Calculated properties

| formula | space group | case | functional | result |
|---|---|---|---|---|
| ordered Cd₀.₂Zn₀.₈Se₀.₈Te₀.₂ | No. 44 | - | Stillinger-Weber (force field) | bulk modulus 65 GPa |
| LaNiIn₂Si | No. 44 | fixed LaPdIn₂Si cell | WC | density of states within about 0.2 eV of the Fermi level 0.308 states/eV per atom |